LaNb₂Si₂C (space group P4/mmm) by DFT-r2SCAN → cell volume per atom 17.7 Å³/atom
BaLaTi₂C₅ (space group P4/mmm) by SCAN (remark: doubtful: it includes the strain energy of another functional's geometry) → E_form 0.32 eV atom⁻¹